{"compound": "Na2PbCoO4", "space_group": "I-4", "method": "r2SCAN+U", "ab-plane effective electron mass [mₑ]": 0.40, "electron effective mass m_e* along the c direction [mₑ]": 0.18}
{"compound": "Rb2NaLiTe2", "space_group": "Ibam", "method": "r2SCAN+rVV10", "b-axis electron effective mass [mₑ]": 0.24, "effective mass of electrons along the crystallographic a axis [mₑ]": 0.26, "electron effective mass m_e* along the c direction [mₑ]": 0.27}
{"compound": "rhombohedral Cs₂Ba(SeO₃)₂", "space_group": "R-3m, No. 166", "method": "r²SCAN", "ab-plane effective electron mass [mₑ]": 1.4, "electron effective mass m_e* along the c direction [mₑ]": 2.9}
{"compound": "monoclinic PdP₂", "space_group": "C2/c, No. 15", "method": "r²SCAN", "effective electron mass at 9° to the a direction [mₑ]": 0.10, "electron effective mass along a direction 9° from the reciprocal axis c* [mₑ]": 0.29, "b-axis electron effective mass [mₑ]": 1.5}
{"compound": "monoclinic NiUCl₆", "space_group": "C2/m, No. 12", "method": "r2SCAN+U+rVV10", "electron effective mass along a direction 15° from the reciprocal axis c* [mₑ]": 7.8, "b-axis electron effective mass [mₑ]": 12, "effective electron mass at 15° to the a direction [mₑ]": 18}
{"compound": "monoclinic LiIn₂NpCl₆", "space_group": "C2/m, No. 12", "method": "r2SCAN+rVV10", "effective electron mass at 13° to the a direction [mₑ]": 1.1, "b-axis electron effective mass [mₑ]": 2.3, "electron effective mass along a direction 13° from the reciprocal axis c* [mₑ]": 6.1}
{"compound": "trigonal LaInWO₆", "space_group": "P-31c, No. 163", "method": "r²SCAN", "ab-plane effective electron mass [mₑ]": 0.64, "electron effective mass m_e* along the c direction [mₑ]": 2.9}
{"compound": "monoclinic K₂ThBr₄Cl₂", "space_group": "C2/m, No. 12", "method": "r2SCAN+rVV10", "b-axis electron effective mass [mₑ]": 47}
{"compound": "orthorhombic Sr₃AlAs₃", "space_group": "Pnma, No. 62", "method": "r2SCAN+rVV10", "b-axis electron effective mass [mₑ]": 0.17, "effective mass of electrons along the crystallographic a axis [mₑ]": 0.76, "electron effective mass m_e* along the c direction [mₑ]": 1.4}
{"compound": "triclinic FeSc₂VO₆", "space_group": "P1, No. 1", "method": "r2SCAN+U", "electron effective mass at 2° from [10−1] [mₑ]": 16, "electron effective mass at 16° from the b axis [mₑ]": 36}
{"compound": "monoclinic Tl₃Pm₂TbTe₆", "space_group": "C2/m, No. 12", "method": "r2SCAN+rVV10", "effective mass of electrons along the crystallographic a axis [mₑ]": 0.40, "b-axis electron effective mass [mₑ]": 0.42, "electron effective mass perpendicular to the ab plane [mₑ]": 4.2}
{"compound": "orthorhombic ScIn₃F₆", "space_group": "Fmmm, No. 69", "method": "r²SCAN", "effective mass of electrons along the crystallographic a axis [mₑ]": 0.18, "electron effective mass m_e* along the c direction [mₑ]": 1.1, "b-axis electron effective mass [mₑ]": 2.5}
{"compound": "MoO₃-II", "space_group": "P2₁/m, No. 11", "method": "r2SCAN+rVV10", "effective mass of electrons along the crystallographic a axis [mₑ]": 0.60, "b-axis electron effective mass [mₑ]": 0.91}
{"compound": "tetragonal K₂SrPa₂O₇", "space_group": "I4/mmm, No. 139", "method": "r²SCAN", "ab-plane effective electron mass [mₑ]": 9.7}
{"compound": "orthorhombic Ca₃In₂As₄", "space_group": "Pnnm, No. 58", "method": "r2SCAN+rVV10", "electron effective mass m_e* along the c direction [mₑ]": 0.11, "effective mass of electrons along the crystallographic a axis [mₑ]": 0.12, "b-axis electron effective mass [mₑ]": 0.15}
{"compound": "trigonal NaPd₂S₃", "space_group": "P-3m1, No. 164", "method": "r²SCAN", "ab-plane effective electron mass [mₑ]": 0.37, "electron effective mass m_e* along the c direction [mₑ]": 24}